Computed values

| Crystal | Case | Method | Remark | Result |
|---|---|---|---|---|
| hydroxylated α-Al2O3(0001) with a bridging OH density of 15.3 nm⁻² | band of the antisymmetric Si-C stretch of CH3 bonded to Si (mixed with the Al-O stretch of OH bonded to two Al; rock of CH3 bonded to Si; 2 modes per cell) at the reacting site after the step O-H* + SiMe3(NMe2) → O-SiMe3* + HNMe2, 1.4 nm² supercell | DFT (PBEsol) | not checked against measurements; the product may have lower forms | infrared intensity (per cell, field normal to the surface) 2.1 km/mol |
| amorphous oxide of In and Ga in the atomic ratio 2:1 | O atom (bonded to 2 In and 2 Ga; 2.51 Å from the defect) at interstitial H (charge -1; as H on metal; nearest metals In at 1.9 Å, In at 2.0 Å, In at 2.3 Å, Ga at 3.2 Å and In at 3.3 Å) | r2SCAN meta-GGA | not checked against measurements; a learned potential made the glass; usually not the lowest form at this charge; without the cell's charged background, about 0.2 eV higher per unit of positive charge; with the core hole its sign may differ | initial-state O 1s binding-energy shift (relative to its element's mean in the defect-free film) 0.46 eV; initial-state O 1s binding-energy shift (relative to the same atom without the defect) -0.32 eV |